{"compound": "HI(ads) → H(ads) + I(ads) on Rh(111) with 6.0 I atoms per nm² preadsorbed", "system": "cell cross-section 1.01 nm^2", "method": "harmonic transition-state theory on r²SCAN+rVV10//rev-vdW-DF2", "remark": "the same calculation in rev-vdW-DF2 missed its lab check on clean surfaces' barriers; any barrier to entering the layer is left out; the saddle is mainly another motion than the bond's breaking; the slab's lower magnetic state isn't used", "log10 of the reactive sticking coefficient at 300 °C, neglecting site blocking by the layer": 0.0}
{"compound": "AlN", "system": "substitutional calcium impurity at the aluminum site, total magnetic moment 2 μB for q = +1 and 1 μB for q = 0", "method": "r²SCAN", "remark": "such energies were too low in their lab check", "classical (Franck-Condon) emission energy for radiative electron capture at charge +1 [eV]": 4.46, "E_abs for hole photoemission to the valence band from q = +1 (vertical) [eV]": 0.44}
{"compound": "a-InGaZnO (In:Ga:Zn = 2:2:1)", "system": "Ga atom (with a share of the trapped electrons; neighbours O at 1.83, 1.93 and 2.08 Å; nearest metal In at 2.61 Å; 4.43 Å from the defect) at interstitial H (charge -1; as a hydroxyl; nearest metals Ga at 2.3 Å, In at 2.6 Å, In at 2.7 Å, Ga at 2.7 Å and In at 2.9 Å)", "method": "r²SCAN", "remark": "such values missed their lab check; a learned potential made the glass; the structure isn't a minimum in HSE06; metals trap two of the electrons, and in HSE06 such forms are almost never as stable as charge +1; the sign means little, as η is near 1", "⁷¹Ga C_Q [MHz]": 31.6, "EFG asymmetry parameter η": 0.92}
{"compound": "amorphous oxide of In and Ga in the atomic ratio 2:1", "system": "O atom (bonded to 1 In and 2 Ga; 3.62 Å from the defect) at interstitial H (charge -1; as a hydroxyl; nearest metals Ga at 2.4 Å, In at 2.4 Å, Ga at 2.4 Å, In at 2.7 Å and Ga at 2.7 Å)", "method": "r²SCAN", "remark": "such values missed their lab check; a learned potential made the glass; the structure isn't a minimum in HSE06; metals trap two of the electrons, and in HSE06 such forms are almost never as stable as charge +1", "¹⁷O NMR quadrupolar coupling parameter C_Q [MHz]": 5.92, "EFG asymmetry parameter η": 0.14}
{"compound": "interstitial O₂ molecule in amorphous In-Ga-Zn oxide (In:Ga:Zn = 1:3:2)", "system": "void-adjacent site where it sits as triplet O₂ in charge state 0, neither O bonded to a metal, E_F at the CBM, relative to O₂ gas", "method": "HISS", "remark": "a learned potential made the glass; not checked against measurements, and a related check on crystals missed; without dispersion; one site in one model", "ΔE_f (charge 0) [eV]": 0.75, "ΔE_f (charge -1) [eV]": 0.00, "ΔE_f (charge -2) [eV]": -0.81}
{"compound": "clean silicon (001) 2×1 surface under an equibiaxial in-plane strain of +3.0%", "system": "reaction Ga (second layer) + Si (top layer) → Ga (top layer) + Si (second layer) (direct exchange between the top two layers; the two bonded atoms swap places directly, with no adatom or vacancy to help), periodic surface cell, 2.51 nm²", "method": "transition-state theory on RPBE//r²SCAN+rVV10", "remark": "not checked against measurements; a bare dimer is flat rather than buckled in some state; a structure isn't fully relaxed; its electronic state is in doubt; on this stretched face a flat dimer may be lower; other bonds change too", "log10 of k in 1/s for the activated step at a temperature of 400 °C": 3.7, "log10 of k in 1/s for the activated step at a temperature of 600 °C": 5.9, "log10 of k in 1/s for the activated step at a temperature of 800 °C": 7.4, "log10 of k in 1/s for the activated step at a temperature of 1000 °C": 8.3}
{"compound": "pair of neutral Be and Rh atoms in vacuum", "system": "lowest-lying state found, central collision (b = 0), energy in the centre-of-mass frame", "method": "scalar-relativistic ωB97M-V", "remark": "not checked against measurements", "distance of closest approach at 1000 eV [Å]": 0.356, "distance of closest approach at 3000 eV [Å]": 0.2182}
{"compound": "CuAu-ordered GaAlAs2", "space_group": "P-4m2", "system": "interstitial C, an ordered alloy", "method": "HSE06", "remark": "a lower state may be missing; this method missed its lab check", "(+1/0) level relative to the valence band maximum [eV]": 0.43, "(+1/0) level's depth below the conduction band minimum [eV]": 1.42}